## Sm2Ge2O7 [P21/c], temperature: 300
Boltzmann equation in r2SCAN results
mean width of the phonons, as a share of their frequency, in r2SCAN at 300 K: 2.1 %
share of the lattice thermal conductivity that is tunnelling between modes at 300 K by the Boltzmann equation in r2SCAN: 18 %